Calculations on K2NaHgF6 in P21/c with r2SCAN yield an average Bader charge of K of 0.90 e, an average Bader charge of Na of 0.90 e, an average Bader charge of Hg of 1.58 e and an average Bader charge of F of -0.71 e.
With r2SCAN, we obtain for AlZn4La2Ge3 in P-4m2, No. 115 an average Bader charge of La of 1.48 e, an average Bader charge of Zn of -0.23 e, an average Bader charge of Al of 0.58 e and an average Bader charge of Ge of -0.88 e.
Calculations on Zn2Mg3Sr in C2/m, No. 12 with r2SCAN yield an average Bader charge of Sr of 1.34 e, an average Bader charge of Mg of 1.14 e and an average Bader charge of Zn of -2.38 e.
With r2SCAN+rVV10, we obtain for RhLa6Sb2 in P-62m, No. 189 an average Bader charge of La of 0.93 e, an average Bader charge of Rh of -2.02 e and an average Bader charge of Sb of -1.78 e.
With r2SCAN, we obtain for HfP2S6 in P42/m an average Bader charge of Hf of 2.24 e, an average Bader charge of P of 1.40 e and an average Bader charge of S of -0.84 e.
With r2SCAN, we obtain for Be2TlNaF6 in C2/c, No. 15 an average Bader charge of Na of 0.91 e, an average Bader charge of Tl of 0.90 e, an average Bader charge of Be of 1.79 e and an average Bader charge of F of -0.90 e.
Calculations on Rb2PaSnTe4 in P2/m with r2SCAN+rVV10 yield an average Bader charge of Rb of 0.78 e, an average Bader charge of Pa of 1.89 e, an average Bader charge of Sn of 0.78 e and an average Bader charge of Te of -1.06 e.
Calculations on Zn5Rh2 in Pbam, No. 55 with r2SCAN yield an average Bader charge of Rh of -0.71 e and an average Bader charge of Zn of 0.28 e.
Calculations on PdCu in R-3m with r2SCAN yield an average Bader charge of Pd of -0.21 e and an average Bader charge of Cu of 0.21 e.
Calculations on RhBa2N in P4/mmm, No. 123 with r2SCAN+rVV10 yield an average Bader charge of Ba of 1.00 e, an average Bader charge of Rh of -0.62 e and an average Bader charge of N of -1.31 e.
Calculations on TlAgBa4I2 in P2/m, No. 10 with r2SCAN+rVV10 yield an average Bader charge of Ba of 1.24 e, an average Bader charge of Ag of -1.37 e, an average Bader charge of Tl of -1.81 e and an average Bader charge of I of -0.89 e.
With r2SCAN, we obtain for ScRhZn in P-62m an average Bader charge of Sc of 1.56 e, an average Bader charge of Rh of -1.41 e and an average Bader charge of Zn of -0.14 e.